DFT results

Within optB88-vdW//r2SCAN+rVV10, the reaction HfCpCl3 → Hf(C5H5)Cl2* + Cl* (HfCpCl3 = trichloro(cyclopentadienyl)hafnium) at a full inhibitor layer of butanethiol (bound by BuSH → C4H9* + S* + ½ H2; 2.7 per nm²), less one molecule per cell, on bare W(110) surface (simulation cell cross-section 1.48 nm²) (remark: not checked against measurements) is found to have a transition-state energy (relative to the separated reactants) of -1.32 eV, an activation barrier (from the adsorbed state) of 0.33 eV and a reaction energy (from the separated reactants to the adsorbed products) of -1.69 eV.
The reaction N-H* + WF6 → N-WF5* + HF at a full inhibitor layer of acetylacetone (enol) (bound by Hacac + NH2* → C5H7O2* + NH3; 3.4 per nm²), less one molecule per cell, on a-Si$_3$N$_4$ with 4.3 NH$_2$/nm² and 4.3 NH/nm² (simulation cell cross-section 1.16 nm²) was studied in r2SCAN+rVV10 (remark: not checked against measurements; from a constrained structure, not a true saddle; its edge-sharing tetrahedra may be unusually reactive; one patch of a glass that a learned potential made; the slab has a lower form), where its transition-state energy (relative to the separated reactants) equals 0.93 eV, its activation barrier (from the adsorbed state) equals 1.40 eV and its shift of the transition-state energy by the inhibitor (inhibited less uninhibited surface, each at its best site) equals 1.37 eV.
The reaction [C2H3O2]* + HfCp(NMe2)3 → NMe2* + [C2H3O2]Hf(C5H5)(NMe2)2 (HfCp(NMe2)3 = (cyclopentadienyl)tris(dimethylamido)hafnium) at a full inhibitor layer of acetic acid (bound by AcOH + OH* → C2H3O2* + H2O; 3.4 per nm²) on non-crystalline SiO$_2$ with 4.1 surface OH groups per square nanometer (simulation cell cross-section 1.45 nm²) was studied in optB88-vdW//r2SCAN+rVV10 (remark: not checked against measurements; an unconfirmed saddle; one patch of a glass that a learned potential made; the slab has a lower form), where its transition-state energy (relative to the separated reactants) equals -0.15 eV and its activation barrier (from the adsorbed state) equals 0.87 eV.
Within HSE06-D3(BJ)//r2SCAN+rVV10, the reaction [C6H6N]* + HfCl4 → Cl* + [C6H6N]HfCl3 at a full inhibitor layer of aniline (bound by aniline + OH* → C6H6N* + H2O; 4.3 per nm²) on non-crystalline InGaZnO$_4$ with 6.9 surface OH groups per square nanometer (simulation cell cross-section 1.16 nm²) (remark: not checked against measurements; one patch of a glass that a learned potential made; the slab has a lower form) is found to have a transition-state energy (relative to the separated reactants) of 0.61 eV, an activation barrier (from the adsorbed state) of 1.28 eV, a reaction energy (from the separated reactants to the adsorbed products) of 0.35 eV and a reaction energy (from the separated reactants to the separated products) of 0.35 eV.
The reaction O-[C3H9Si]* + Ru(EtCp)2 → O-Ru(EtCp)* + [C3H9Si]EtCp (Ru(EtCp)2 = bis(ethylcyclopentadienyl)ruthenium) at a full inhibitor layer of (dimethylamino)trimethylsilane (bound by SiMe3(NMe2) + H* → SiC3H9* + C2H7N; 2.5 per nm²), less one molecule per cell, on non-crystalline HfO$_2$ with 6.7 surface OH groups per square nanometer (simulation cell cross-section 1.19 nm²) was studied in optB88-vdW//r2SCAN+rVV10 (remark: not checked against measurements; a higher saddle may lie on the way; an unconfirmed saddle; one patch of a glass that a learned potential made), where its transition-state energy (relative to the separated reactants) equals 2.91 eV and its activation barrier (from the adsorbed state) equals 4.22 eV.
Within rev-vdW-DF2 on r2SCAN+rVV10 geometries, the reaction Si-F + H2O → Si-OH + HF of one molecule with one Si-F bond in fluorinated silicate glass (SiOF) containing 7 at.% F (Si$_{36}$F$_8$O$_{68}$ cell) (one 1.58 Å bond chosen for a low-energy saddle point, first coordination shell 1 F + 3 O around the attacked Si and 1 Si around the leaving F) (remark: barely checked against measurements; the glass is a bond-switching model; probably about 0.2 eV too low, to judge by coupled cluster on molecules) is found to have a transition-state energy (relative to the free gas and the empty glass) of 0.62 eV and an activation barrier (from the molecule's lowest state beside the bond) of 0.34 eV.
Within rev-vdW-DF2//r2SCAN+rVV10, the reaction MoO2Cl2 → MoO2Cl* + Cl* (opening one of the surface's Si-Si bonds) on Si(100)-(2×1):H with one H per dimer atom (simulation cell cross-section 1.18 nm²) (remark: r2SCAN+rVV10 missed its lab check on barriers; a lower path may exist; a spin crossing wasn't calculated; other bonds change too) is found to have a transition-state energy (relative to the separated reactants) of 0.80 eV and a largest barrier from a minimum on the path itself of 1.38 eV.
Within r2SCAN+rVV10, the reaction O-H* + MoO2Cl2 → O-MoO2Cl* + HCl at a full inhibitor layer of (dimethylamino)trimethylsilane (bound by SiMe3(NMe2) + H* → SiC3H9* + C2H7N; 2.7 per nm²) on non-crystalline Al$_2$O$_3$ with 7.2 surface OH groups per square nanometer (simulation cell cross-section 1.11 nm²) (remark: not checked against measurements; one patch of a glass that a learned potential made; the slab has a lower form) is found to have a transition-state energy (relative to the separated reactants) of 0.24 eV, an activation barrier (from the adsorbed state) of 0.89 eV, a reaction energy (from the separated reactants to the adsorbed products) of 0.15 eV and a reaction energy (from the separated reactants to the separated products) of 0.15 eV.
Within rev-vdW-DF2//r2SCAN+rVV10, the reaction [C4H9O3P]H* + Ru(EtCp)2 → [C4H9O3P]Ru(EtCp)* + EtCpH (Ru(EtCp)2 = bis(ethylcyclopentadienyl)ruthenium) at a full inhibitor layer of butylphosphonic acid (bound by BuPO3H2 + OH* → PC4H10O3* + H2O; 1.4 per nm²), less one molecule per cell, on amorphous WO$_3$ with an OH density of 4.1 nm⁻², as a model of native W oxide (simulation cell cross-section 1.46 nm²) (remark: not checked against measurements; one patch of a glass that a learned potential made) is found to have a transition-state energy (relative to the separated reactants) of 1.11 eV, an activation barrier (from the adsorbed state) of 2.30 eV, a reaction energy (from the separated reactants to the adsorbed products) of -0.04 eV and a reaction energy (from the separated reactants to the separated products) of 1.96 eV.
The reaction [C6H5N]H* + Hf(NMe2)4 → [C6H5N]Hf(NMe2)3* + HNMe2 (Hf(NMe2)4 = tetrakis(dimethylamido)hafnium) at a full inhibitor layer of aniline (bound by aniline + OH* → C6H6N* + H2O; 3.9 per nm²), less one molecule per cell, on non-crystalline Ta$_2$O$_5$ with 4.7 surface OH groups per square nanometer (simulation cell cross-section 1.27 nm²) was studied in ωB97M-V//r2SCAN+rVV10 (remark: not checked against measurements; from a constrained structure, not a true saddle; one patch of a glass that a learned potential made; the slab has a lower form; the true top may be higher), where its transition-state energy (relative to the separated reactants) equals -0.39 eV and its activation barrier (from the adsorbed state) equals 0.49 eV.
Within optB88-vdW//r2SCAN+rVV10, the reaction HfCpCl3 → Hf(C5H5)Cl2* + Cl* (HfCpCl3 = trichloro(cyclopentadienyl)hafnium) at a full inhibitor layer of bis(dimethylamino)dimethylsilane (bound by SiMe2(NMe2)2 → SiC6H17N2* + ½ H2; 1.9 per nm²) on bare Ru(0001) surface (simulation cell cross-section 1.57 nm²) (remark: not checked against measurements; the inhibitors move aside, over an unknown barrier; the top may be a constrained point on the way into the layer) is found to have a transition-state energy (relative to the separated reactants) of 0.59 eV and a shift of the transition-state energy by the inhibitor (inhibited less uninhibited surface, each at its best site) of 2.88 eV.
The reaction Ru(EtCp)2 → Ru(EtCp)* + EtCp* (Ru(EtCp)2 = bis(ethylcyclopentadienyl)ruthenium) at a full inhibitor layer of acetic acid (bound by AcOH → C2H3O2* + ½ H2; 6.7 per nm²), less one molecule per cell, on bare Cu(111) (1.48 nm² cell) was studied in rev-vdW-DF2//r2SCAN+rVV10 (remark: not checked against measurements; an unconfirmed saddle; the inhibitors move aside, over an unknown barrier), where its transition-state energy (relative to the separated reactants) equals 3.17 eV, its activation barrier (from the adsorbed state) equals 3.76 eV and its shift of the transition-state energy by the inhibitor (inhibited less uninhibited surface, each at its best site) equals 3.07 eV.
Within rev-vdW-DF2//r2SCAN+rVV10, the reaction MoF6 → MoF6* (between the inhibitors) at a full inhibitor layer of butanal (bound by butanal → C4H7O* + ½ H2; 5.6 per nm²), less one molecule per cell, on bare TiN(100) slab (simulation cell cross-section 1.78 nm²) (remark: not checked against measurements; a lower path may exist; the top may be a constrained point on the way into the layer) is found to have a transition-state energy (relative to the separated reactants) of -0.96 eV and an activation barrier (from the adsorbed state) of 1.79 eV.
Within optB88-vdW//r2SCAN+rVV10, the reaction Ru(tmm)(CO)3 → C7H5O3Ru* + H* (by C-H scission; Ru(tmm)(CO)3 = tricarbonyl(trimethylenemethane)ruthenium) at a full inhibitor layer of (dimethylamino)trimethylsilane (bound by SiMe3(NMe2) → SiC5H14N* + ½ H2; 2.0 per nm²), less one molecule per cell, on bare Co(0001) (1.47 nm² cell) (remark: not checked against measurements; an unconfirmed saddle) is found to have a transition-state energy (relative to the separated reactants) of -2.17 eV, an activation barrier (from the adsorbed state) of 0.66 eV and a shift of the transition-state energy by the inhibitor (inhibited less uninhibited surface, each at its best site) of -0.20 eV.
The reaction [C4H9S]* + GaCl3 → Cl* + [C4H9S]GaCl2* at a full inhibitor layer of butanethiol (bound by BuSH → C4H9S* + ½ H2; 5.9 per nm²), less one molecule per cell, on bare Mo(110) surface (simulation cell cross-section 1.54 nm²) was studied in r2SCAN+rVV10 (remark: not checked against measurements; the top may be a constrained point on the way into the layer), where its transition-state energy (relative to the separated reactants) equals 0.29 eV.
Within r2SCAN on r2SCAN+rVV10 geometries, the reaction Si-N + H2O → Si-OH + H-N of one molecule with one Si-N bond in hydrogenated amorphous silicon carbonitride (a-SiCN:H, 39 at.% H, Si$_{36}$N$_{22}$C$_{28}$H$_{54}$ cell) (one bond picked for low E$_{TS}$, r = 1.77 Å, attacked Si coordination: 2 N + 2 C, leaving N coordination: 1 H + 2 Si at 116°/118° to the bond) (remark: barely checked against measurements; the glass is a bond-switching model; probably about 0.2 eV too low, to judge by coupled cluster on molecules; leaves out any barrier to the bond's final parting) is found to have a transition-state energy (relative to the free gas and the empty glass) of 0.53 eV and an activation barrier (from the molecule's lowest state beside the bond) of 0.82 eV.
Within r2SCAN+rVV10, the reaction Si-O + H2O → Si-OH + H-O of one molecule with one Si-O bond in x = 1.75 composition of a-SiOₓ modeled by Si$_{40}$O$_{70}$ (representative scissile bond of 1.62 Å, attacked Si center 4-fold coordinated by O, departing O 2-fold by Si with a bond angle of 127°) (remark: barely checked against measurements; the glass is a bond-switching model; probably about 0.2 eV too low, to judge by coupled cluster on molecules) is found to have a transition-state energy (relative to the free gas and the empty glass) of 1.24 eV and an activation barrier (from the molecule's lowest state beside the bond) of 1.68 eV.
The reaction Si-O + HCl → Si-Cl + H-O of one molecule with one Si-O bond in phosphosilicate glass (PSG) with P:Si = 1:8 (Si$_{32}$P$_4$O$_{74}$ model) (representative scissile bond of 1.62 Å, attacked Si center 4-fold coordinated by O, departing O 2-fold by Si with a bond angle of 141°) was studied in r2SCAN on r2SCAN+rVV10 geometries (remark: barely checked against measurements; the glass is a bond-switching model; other bonds change too; probably about 0.2 eV too low, to judge by coupled cluster on molecules; the highest of 2 saddles), where its transition-state energy (relative to the free gas and the empty glass) equals 1.86 eV and its activation barrier (from the molecule's lowest state beside the bond) equals 1.47 eV.
Within rev-vdW-DF2//r2SCAN+rVV10, the reaction O-H* + MoCl5 → O-MoCl4* + HCl at a full inhibitor layer of (dimethylamino)trimethylsilane (bound by SiMe3(NMe2) + H* → SiC3H9* + C2H7N; 2.5 per nm²) on amorphous Si2N2O with 1.7 NH2, 3.4 OH and 3.4 NH per nm² (1.18 nm² cell) (remark: not checked against measurements; its edge-sharing tetrahedra may be unusually reactive; one patch of a glass that a learned potential made; the slab has a lower form) is found to have a transition-state energy (relative to the separated reactants) of 2.04 eV, an activation barrier (from the adsorbed state) of 2.58 eV, a shift of the transition-state energy by the inhibitor (inhibited less uninhibited surface, each at its best site) of 2.76 eV, a reaction energy (from the separated reactants to the adsorbed products) of 1.56 eV and a reaction energy (from the separated reactants to the separated products) of 1.20 eV.
The reaction AsH3(g) → AsH2* + H* (dissociative adsorption; AsH2 goes to the Si atom and H to the P atom) at the two atoms of one dimer (bare Si and bare P) on clean Si(001) 2×1 (periodic surface cell, 2.36 nm²) was studied in r2SCAN+rVV10 (remark: this method missed its lab check on barriers), where its transition-state energy (relative to the separated reactants) equals 0.02 eV and its reverse barrier equals 1.65 eV.